First-principles data

Compound	Space group	Theory	Result
Li6O7Si2	P-421m, no. 113	r2SCAN meta-GGA	separation between the STH level and the top of the valence band 2.95 eV; stabilisation energy of the self-trapped hole relative to the delocalised hole 1.265 eV
ferroelectric LiO3Ta	-	r2SCAN meta-GGA	separation between the STH level and the top of the valence band 2.25 eV; stabilisation energy of the self-trapped hole relative to the delocalised hole 0.791 eV
CaGa4O7	C2/c, no. 15	r2SCAN meta-GGA	separation between the STH level and the top of the valence band 2.22 eV; stabilisation energy of the self-trapped hole relative to the delocalised hole 0.83 eV
F4InLi	Pbcn, no. 60	r2SCAN meta-GGA	separation between the STH level and the top of the valence band 4.36 eV; stabilisation energy of the self-trapped hole relative to the delocalised hole 1.76 eV
O4SnTi	Cmmm, no. 65	r2SCAN meta-GGA	separation between the STH level and the top of the valence band 1.47 eV; stabilisation energy of the self-trapped hole relative to the delocalised hole 0.316 eV
Cs2HfF6	P-3m1	r2SCAN meta-GGA	separation between the STH level and the top of the valence band 4.73 eV; stabilisation energy of the self-trapped hole relative to the delocalised hole 1.896 eV
KGaSi2S6	P1	r2SCAN meta-GGA	separation between the STH level and the top of the valence band 1.21 eV; stabilisation energy of the self-trapped hole relative to the delocalised hole 0.40 eV
Mg4O9Sb2	P-3c1, no. 165	r2SCAN meta-GGA	separation between the STH level and the top of the valence band 1.95 eV; stabilisation energy of the self-trapped hole relative to the delocalised hole 0.73 eV; depth of the self-trapped hole level on O 1.95 eV
O2Ti-II	-	r2SCAN meta-GGA	separation between the STH level and the top of the valence band 1.20 eV; stabilisation energy of the self-trapped hole relative to the delocalised hole 0.31 eV; depth of the self-trapped hole level on O 1.20 eV
S8O	Pca21	r2SCAN+rVV10	separation between the STH level and the top of the valence band 0.60 eV; stabilisation energy of the self-trapped hole relative to the delocalised hole 0.123 eV
α-B2O3	P3121	r2SCAN+rVV10	separation between the STH level and the top of the valence band 2.17 eV; stabilisation energy of the self-trapped hole relative to the delocalised hole 0.776 eV
SrZnO2	Pnma	r2SCAN+rVV10	separation between the STH level and the top of the valence band 0.65 eV; stabilisation energy of the self-trapped hole relative to the delocalised hole 0.21 eV